Simulation summary

We ran DFT-r2SCAN on an O atom (bonded to 3 Ga at 1.89 to 1.91 Å) in amorphous multicomponent oxide with In, Ga and Zn cations in a mole ratio of 1:1:2 (undefected host, quenched structure no. 2) (remark: such values missed their lab check; a learned potential made the glass) and found that its electric quadrupole coupling constant C_Q of the O-17 nucleus is 5.55 MHz and its η_Q is 0.22.
We ran r²SCAN+rVV10 on an adatom of O on free-standing monolayer 2H-WSe2 (remark: the same atoms are lower as another defect; not checked against measurements) and found that its binding energy of the free neutral atom to the sheet (positive if bound) is 2.39 eV.
When a slab model of the orthorhombic Pca21 Hf₀.₅Zr₀.₅O₂ (100) surface (free-standing, 6 cation layers) (P ∥ c, alt. Hf/Zr planes, O swapped for NH on both sides, 2 per side per 26 Å²) is calculated with one-shot HSE06 on r²SCAN+rVV10 orbitals and geometries (remark: not checked against measurements), the γ_surf (mean of both faces, relative to the crystal and free NH3 and H2O at 0 K) is 2.73 J/m², the excess energy over the bulk monoclinic (P21/c) polymorph and free NH₃ and H₂O molecules at 0 K is 791.6 meV per cation, the energy of the parent bulk crystal relative to the bulk monoclinic (P21/c) phase is 66.1 meV per cation and the E_sub per O replaced by NH (referenced to the clean slab, NH₃ consumed, H₂O formed, negative if favored) is 1.021 eV.
We ran RPBE ΔSCF on r²SCAN+rVV10 geometries on an F atom (bonded to Mo; F-Mo 1.85 Å) of intact adsorbed MoF6 on pristine rhodium (111) substrate (adsorbed at an areal density of 1.01/nm²) (remark: its lab check passed, but had no case like this) and found that its F 1s core-level binding energy relative to E_F (calibrated against one experimental peak) is 683.42 eV.